| compound | functional | inverse range of the screening [Å⁻¹] |
|---|---|---|
| beta-MoO₄Zn | a fit to the RPA's screening (on r²SCAN's bands) | 1.45 |